Computed values

According to DFT-r2SCAN, HfV2Ta6C6 (Immm, #71) ((010)-plane biaxial strain: -1.2%) has an energy difference ΔE with respect to the unstrained lattice of 5.442 meV/atom and a direction-averaged in-plane stress σ_ip (positive for tension) of -5.843 GPa.
At the DFT-r2SCAN level, HfZr3Mo2Si4 (Amm2, #38) ((001)-plane biaxial strain: -2%) shows an energy difference ΔE with respect to the unstrained lattice of 15.15 meV/atom and a direction-averaged in-plane stress σ_ip (positive for tension) of -7.335 GPa.
According to rev-vdW-DF2, MoPt2Se5Te (Cm, #8) (-0.75% strain applied along the [010] axis) has an energy difference ΔE with respect to the unstrained lattice of 0.409 meV/atom and a σ_uniaxial (tensile > 0) of -0.732 GPa.
According to Stillinger-Weber (force field), wurtzite cadmium(II) selenide (P63mc, #186) (-2.4% strain applied along the [1-100] axis) has an energy difference ΔE with respect to the unstrained lattice of 4.124 meV/atom and a σ_uniaxial (tensile > 0) of -1.980 GPa.
At the MACE-MPA-0 (machine-learned potential) level, B5PAs3Sb (R3m, #160) ((0001)-plane biaxial strain: +0.5%) shows an energy difference ΔE with respect to the unstrained lattice of 0.627 meV/atom and a direction-averaged in-plane stress σ_ip (positive for tension) of 1.423 GPa.
At the vdW-DF-cx level, CdCN2 (cadmium carbodiimide) (R-3m, #166) (-2.4% biaxial strain in (0001), no Poisson relaxation) shows an energy difference ΔE with respect to the unstrained lattice of 8.960 meV/atom and a direction-averaged in-plane stress σ_ip (positive for tension) of -4.767 GPa.
At the DFT-r2SCAN level, X2-yttrium monosilicate ((001)-plane biaxial strain: +1%) shows an energy difference ΔE with respect to the unstrained lattice of 1.668 meV/atom and a direction-averaged in-plane stress σ_ip (positive for tension) of 2.267 GPa.
According to SevenNet-l3i5 (machine-learned potential), Fe3Co3Pt2 (Fmmm, #69) ((010)-plane biaxial strain: -0.75%) has an energy difference ΔE with respect to the unstrained lattice of 1.392 meV/atom and a direction-averaged in-plane stress σ_ip (positive for tension) of -2.437 GPa.
At the MACE-MPA-0 (machine-learned potential) level, Ga6AlN3As4 (Imm2, #44) ([010]–[001] shear strain: +1.12%) shows an energy difference ΔE with respect to the unstrained lattice of 0.283 meV/atom and a τ_shear of 0.451 GPa.
According to MACE-MPA-0 (machine-learned potential), CrGa (Pm-3m, #221) (+1.6% [111] uniaxial strain, lateral dimensions fixed) has an energy difference ΔE with respect to the unstrained lattice of 2.228 meV/atom and a σ_uniaxial (tensile > 0) of 2.974 GPa.
According to PET-OMAD-S (machine-learned potential), L12 TiPt3 (Pm-3m) (-3% uniaxial strain along [110]) has an energy difference ΔE with respect to the unstrained lattice of 15.06 meV/atom and a σ_uniaxial (tensile > 0) of -11.57 GPa.
According to vdW-DF2, Ba2BiSbO6 (R-3) (-0.5% biaxial strain in the (0001) plane) has an energy difference ΔE with respect to the unstrained lattice of 0.598 meV/atom and a direction-averaged in-plane stress σ_ip (positive for tension) of -0.988 GPa.
At the PET-MAD-S 1.6+D3(BJ) (machine-learned potential) level, brookite titania (-0.75% strain applied along the [100] axis) shows an energy difference ΔE with respect to the unstrained lattice of 0.346 meV/atom and a σ_uniaxial (tensile > 0) of -1.373 GPa.
At the PET-OMAD-S (machine-learned potential) level, NiAg8In5 (Amm2) (-1.5% biaxial strain in the (001) plane, other dimensions held) shows an energy difference ΔE with respect to the unstrained lattice of 5.506 meV/atom and a direction-averaged in-plane stress σ_ip (positive for tension) of -3.446 GPa.
According to DFT-r2SCAN, RuZn7 (Fm-3m, #225) (+2% [001] uniaxial strain, lateral dimensions fixed) (remark: doubtful) has an energy difference ΔE with respect to the unstrained lattice of 2.918 meV/atom.
At the DFT-PBEsol level, corundum-type indium sesquioxide ([0001]–[1-100] shear strain: +2.25%) shows an energy difference ΔE with respect to the unstrained lattice of 1.291 meV/atom and a τ_shear of 1.356 GPa.
At the MACE-MPA-0 (machine-learned potential) level, Rh5Co (P-3m1, #164) ((0001)-plane biaxial strain: +0.5%) shows an energy difference ΔE with respect to the unstrained lattice of 1.206 meV/atom and a direction-averaged in-plane stress σ_ip (positive for tension) of 2.763 GPa.
At the SevenNet-0 (machine-learned potential) level, TiAgGa (P63/mmc, #194) ((0001)-plane biaxial strain: +1%) shows an energy difference ΔE with respect to the unstrained lattice of 1.836 meV/atom and a direction-averaged in-plane stress σ_ip (positive for tension) of 1.714 GPa.
At the DFT-PBEsol level, ScAg3As2O8 (C2/m, #12) ((100)-plane biaxial strain: +2.4%) shows an energy difference ΔE with respect to the unstrained lattice of 4.925 meV/atom and a direction-averaged in-plane stress σ_ip (positive for tension) of 2.646 GPa.
At the rigid-ion Morse (force field) level, magnesium metasilicate orthopyroxene ([010]–[001] shear strain: +1.5%) shows an energy difference ΔE with respect to the unstrained lattice of 0.405 meV/atom and a τ_shear of 0.802 GPa.
According to DFT-PBEsol, Y2GaAl4Si (Amm2, #38) ((001)-plane biaxial strain: -1.5%) (remark: doubtful) has an energy difference ΔE with respect to the unstrained lattice of 2.087 meV/atom.
According to DFT-r2SCAN, Si5C2Sn3 (Cm) (-1% uniaxial strain along [010]) (remark: doubtful) has an energy difference ΔE with respect to the unstrained lattice of 0.873 meV/atom.
At the PET-OMAD-S (machine-learned potential) level, Pb5SnS3Te3 (P3m1, #156) (+1.2% strain applied along the [0001] axis) shows an energy difference ΔE with respect to the unstrained lattice of 0.345 meV/atom and a σ_uniaxial (tensile > 0) of 0.331 GPa.
At the MACE-MPA-0 (machine-learned potential) level, Sr2SiCN4 (C2/m, #12) ((001)-plane biaxial strain: -1.6%) shows an energy difference ΔE with respect to the unstrained lattice of 1.757 meV/atom and a direction-averaged in-plane stress σ_ip (positive for tension) of -0.927 GPa.